BaLa2Te3 (space group P-3m1, no. 164); r2SCAN+rVV10; Ba-5d N(E_F) per eV per Ba atom 0.46; La-5d N(E_F) per eV per La atom 0.83; La-4f N(E_F) per eV per La atom 0.19; Te-5s N(E_F) per eV per Te atom 0.002; Te-5p N(E_F) per eV per Te atom 0.047
MoNiPt2 (space group I4/mmm, no. 139); r²SCAN; Mo-4d N(E_F) per eV per Mo atom 1.32; Ni-3d N(E_F) per eV per Ni atom 0.60; Pt-5d N(E_F) per eV per Pt atom 0.32
BaZr2S4 (space group Cmcm, no. 63); r²SCAN; Ba-5d N(E_F) per eV per Ba atom 0.053; Zr-4d N(E_F) per eV per Zr atom 0.86; S-3p N(E_F) per eV per S atom 0.062
La4Pt3Cu (space group Pmm2, no. 25); r²SCAN; La-5d N(E_F) per eV per La atom 1.05; La-4f N(E_F) per eV per La atom 0.10; Pt-5d N(E_F) per eV per Pt atom 0.12; Cu-3d N(E_F) per eV per Cu atom 0.074
ScHf2Sn2 (space group P4/mbm); r²SCAN; Sc-3d N(E_F) per eV per Sc atom 1.12; Hf-5d N(E_F) per eV per Hf atom 0.95; Sn-5s N(E_F) per eV per Sn atom 0.007; Sn-5p N(E_F) per eV per Sn atom 0.15
Ce2NiN2 (space group I4/mmm, no. 139); r²SCAN; Ce-5d N(E_F) per eV per Ce atom 0.14; Ce-4f N(E_F) per eV per Ce atom 1.27; Ni-3d N(E_F) per eV per Ni atom 0.22; N-2p N(E_F) per eV per N atom 0.032
KCu2F8 (space group I422, no. 97); r²SCAN; Cu-3d N(E_F) per eV per Cu atom 1.60; F-2p N(E_F) per eV per F atom 0.88
Sc2ZrFe4Si4 (space group Immm, no. 71); r²SCAN; Sc-3d N(E_F) per eV per Sc atom 0.50; Zr-4d N(E_F) per eV per Zr atom 0.52; Fe-3d N(E_F) per eV per Fe atom 0.74; Si-3p N(E_F) per eV per Si atom 0.12
Sc4AsSe3 (space group Cmmm, no. 65); r²SCAN; Sc-3d N(E_F) per eV per Sc atom 0.91; As-4s N(E_F) per eV per As atom 0.004; As-4p N(E_F) per eV per As atom 0.049; Se-4p N(E_F) per eV per Se atom 0.064
CaYRh2 (space group Fm-3m, no. 225); r²SCAN; Ca-3d N(E_F) per eV per Ca atom 0.19; Y-4d N(E_F) per eV per Y atom 0.33; Rh-4d N(E_F) per eV per Rh atom 0.21
ZrRh5In2 (space group I4/mmm, no. 139); r²SCAN; Zr-4d N(E_F) per eV per Zr atom 0.35; Rh-4d N(E_F) per eV per Rh atom 0.89; In-5s N(E_F) per eV per In atom 0.023; In-5p N(E_F) per eV per In atom 0.16
SrMg4Sn2 (space group P42/mnm, no. 136); r²SCAN; Sr-4d N(E_F) per eV per Sr atom 0.62; Sn-5s N(E_F) per eV per Sn atom 0.032; Sn-5p N(E_F) per eV per Sn atom 0.31
La2IrAg (space group P21/m, no. 11); r²SCAN; La-5d N(E_F) per eV per La atom 0.82; La-4f N(E_F) per eV per La atom 0.069; Ir-5d N(E_F) per eV per Ir atom 0.17; Ag-4d N(E_F) per eV per Ag atom 0.028
Y4Mg3Ir (space group P4/mmm); r²SCAN; Y-4d N(E_F) per eV per Y atom 1.05; Ir-5d N(E_F) per eV per Ir atom 0.49
Cr6C3N (space group C2/m, no. 12); r²SCAN; Cr-3d N(E_F) per eV per Cr atom 0.71; C-2p N(E_F) per eV per C atom 0.14; N-2p N(E_F) per eV per N atom 0.098
Fe5IrSi2 (space group P-4m2); r²SCAN; Fe-3d N(E_F) per eV per Fe atom 0.71; Ir-5d N(E_F) per eV per Ir atom 0.55; Si-3p N(E_F) per eV per Si atom 0.20